DFT results

With PW6B95-D3(BJ)//ωB97X-D3(BJ), we obtain for the gas-phase insertion MoCl4 + SiF2 → Mo(SiClF2)Cl3 (remark: the same calculation in ωB97M-V missed its lab check on transition metals' reaction enthalpies) a reaction enthalpy at 298 K of -147.5 kJ/mol.

Calculations on the gas-phase reaction CoCp(chd) + NH3 → Co(NH2)(chd) + CpH (chd: 1,3-cyclohexadiene) with PBE0-D3(BJ) (remark: not checked against measurements; a ground state's spin is unsure) yield a reaction enthalpy at 298 K of 164.1 kJ/mol and a reaction entropy at 298 K and 1 bar of 63 J/(mol K).

Calculations on the gas-phase reaction Hdmpd → CH3C(CH3)CHCCH2 + CH3 (Hdmpd: 2,4-dimethyl-1,3-pentadiene, dmpd: 2,4-dimethylpentadienyl) with RPBE//PBE0-D3(BJ) yield a reaction enthalpy at 298 K of 305.8 kJ/mol.

With PW6B95-D3(BJ)//ωB97X-D3(BJ), we obtain for the gas-phase ligand exchange Al(CH3)2Cl + AlI3 → Al(CH3)2I + AlClI2 (remark: not checked against measurements) a reaction enthalpy at 298 K of 4.7 kJ/mol.